reaction Ir(C2H4)2Cp(g) + 5/4 (CH3)3CNH2(g) → Ir(s) + 51/8 C2H4(g) + 5/4 HCN(g) | ωB97M-V with measured sublimation enthalpies (remark: this method missed its lab check) | reaction enthalpy at 298 K: 4.57 eV
wz-Zn0.67Mg0.33O with 4.17% of the O sites vacant and no compensating defects, stress-free, Zn32Mg16O46 SQS supercell, one configuration, monodomain | DFT-HSE06 (remark: not checked against measurements) | piezoelectric coefficient e33: 1.23 C/m² | piezoelectric coefficient e31: -0.51 C/m² | piezoelectric coefficient e15: -0.35 C/m² | e31,f: -1.11 C/m²
diamond cubic silicon, F_i-C_i, charge 0, spin 1/2, about Cs symmetry, nucleus: Si with 1 F at 1.66 Å, 1 C at 1.79 Å and 2 Si at 2.31 Å, 1.79 Å from the atom with the most spin | DFT-HSE06 (remark: sensitive to the k-mesh; the isotropic part lacks core polarization) | ²⁹Si HFC Axx (principal value of smallest magnitude): 40.6 MHz | ²⁹Si principal hyperfine coupling constant (intermediate in magnitude): 41.5 MHz | largest-magnitude principal value of the ²⁹Si hyperfine tensor: 42.3 MHz
the gas-phase reaction Sc(Me-amd)3 → Sc(Me-amd)2(CH3) + CH3NCNCH3, Me-amd: N,N'-dimethylacetamidinate | rev-vdW-DF2//PBE0-D3(BJ) (remark: not checked against measurements) | enthalpy of reaction at 298 K: 255.4 kJ mol⁻¹
LiRhGa2 in Fm-3m | DFT-PBEsol | cell length a: 5.9884 Å; vs measured: a = 6.007 Å (filled CaF2 type)
SiH2Cl* → SiH2* + Cl* on the Si-terminated tetragonal WSi2(112) surface | rev-vdW-DF2 (remark: not checked against measurements) | energy of reaction with all species adsorbed separately: -0.52 eV
amorphous HfSiO4, reaction Hf-O + H2O → Hf-OH + H-O of one molecule with one Hf-O bond, at one 2.24 Å bond picked as typical, with the attacked Hf bonded to 6 O, and the leaving O to 1 Si and 2 Hf at angles of 104° and 127° to the bond | r2SCAN+rVV10 (remark: a learned potential made the glass; other bonds change too; the attacked bond doesn't fully break) | zero-point energy (ZPE) contribution to the transition state energy, referenced to the isolated molecule and the empty glass: 0.02 eV | ZPE(products) − ZPE(free reactant molecule) − ZPE(empty glass): 0.12 eV
a-InGaZnO4 cooled at a rate of 3 × 10¹² K/s, Ga atom (bonded to 4 O; 3.83 Å from the defect) at an O vacancy holding one H (charge -1; as H on metal; the missing O was bonded to 2 Ga and 2 Zn; nearest metals Zn at 1.3 Å, Zn at 1.6 Å, Ga at 2.3 Å, In at 2.8 Å and Ga at 3.2 Å) | DFT-r2SCAN (remark: such values missed their lab check; a learned potential made the glass; it may ionize in a larger cell; metals trap two of the electrons, and in HSE06 such forms are almost never as stable as charge +1; the sign means little, as η is near 1) | NQCC C_Q for Ga-71: 17.9 MHz | EFG asymmetry parameter η: 0.94
bare alpha-Al2O3 (0001), surface O atom (bonded to 3 Al, and to Al of the adsorbate; 0.1 Å below the adsorbate-free surface's top heavy atom) beside intact adsorbed AlEt3, surface coverage 0.73 nm⁻² | HSE06 ΔSCF on r2SCAN+rVV10 geometries (remark: its lab check passed, but had no case like this; at best metastable, as a reacted form is lower) | O 1s binding energy (referenced to the vacuum level of the adsorbate-free surface, calibrated to one measured line): 536.14 eV | O 1s BE shift from the substrate signal: 0.91 eV
(110) silicon with a SiO2 overlayer, Si dangling bond (backed by three Si, a centre of the Pb family) near the interface, 0.7 Å into the Si from interface 2, total charge 0, reaction: Si• + H2O → Si-OH + H | DFT-r2SCAN (remark: one path at one site in one model; the bonds that change differ from those named; the released atom ends up bonded, not free; the products have a lower arrangement; not checked against measurements) | EFS relative to neutral DB + H2O(g): 0.47 eV
AlBrCl2 on Al-terminated Al3Ti(110) | r2SCAN+rVV10//rev-vdW-DF2 (remark: the same calculation in rev-vdW-DF2 missed its lab check) | energy of adsorption (negative = exothermic): -2.19 eV | energy of formation from Al(s), HBr(g), HCl(g) and H2(g): -5.31 eV
tantalum in Im-3m, free-standing (110) slab, 1.17 nm thick,, 5 atomic planes, ordered array of 6.5 Cl adatoms per nm² on the upper surface, at 300 K, current flow in the [001] direction | PBEsol on rescaled r2SCAN geometries (remark: not checked against measurements) | ballistic conductance per unit width for a Fermi level shift of -0.2 eV: 22.4 G₀/nm | ballistic conductance per unit width for a Fermi level shift of -0.1 eV: 22.3 G₀/nm | ballistic conductance per unit width for a Fermi level shift of +0.1 eV: 20.6 G₀/nm | ballistic conductance per unit width for a Fermi level shift of +0.2 eV: 19.8 G₀/nm
gas-phase dissociative ionization e⁻ + SiH2(NEt2) → SiH(NEt2) + H⁺ + 2 e⁻ | PBE0-D3(BJ)//ωB97X-D3(BJ) (remark: not checked against measurements) | thermochemical threshold Eth(0 K): 15.85 eV
fourth transition state in the aqueous cleavage of the Ge-O bond of GeF3-OGe(OH)3 (a cluster model of GeO2) by H2O2 (keeping its O-O bond), 3 further explicit waters, etchant at 1 mol/L, associative path; at this point: H transfer | B3LYP-D4/C-PCM | Ge–O distance to the leaving group: 1.901 Å | magnitude of the imaginary frequency ν‡: 329 1/cm
gas-phase reaction Ru(EtCp)(dmpd) + Si(OH)(NH2)3 → Ru(OSi(NH2)3)(dmpd) + EtCpH, second reactant: a molecular model of a silanol on nitride; surface modeled: silicon nitride; EtCpH: 1-ethylcyclopentadiene, dmpd: 2,4-dimethylpentadienyl | ωB97M-V//ωB97X-D3(BJ) (remark: not checked against measurements; the saddle lies below the separated products; another of the model's groups binds in the highest saddle, which may lie too low; part of the path wasn't followed, so the barrier may be higher) | ΔH‡(298 K) relative to separated reactants on the singlet surface: 126.6 kJ mol⁻¹
the reaction Al(C2H5)3* + ScCp2Cl* → Al(C2H5)3Cl* + ScCp2* on Al/Sc-terminated Al3Sc(111) | harmonic transition-state theory on optB88-vdW//rev-vdW-DF2 (remark: the same calculation in rev-vdW-DF2 missed its lab check on barriers) | log₁₀(k1/s⁻¹), forward step, per site with θ = 1 for each adsorbed reactant, T = 200 °C: 5.3 | log₁₀(k1/s⁻¹), forward step, per site with θ = 1 for each adsorbed reactant, T = 300 °C: 6.7 | log₁₀(k1/s⁻¹), forward step, per site with θ = 1 for each adsorbed reactant, T = 400 °C: 7.7 | common logarithm of the rate constant of the back reaction in s⁻¹ per site, at 300 °C and unit coverages: 10.7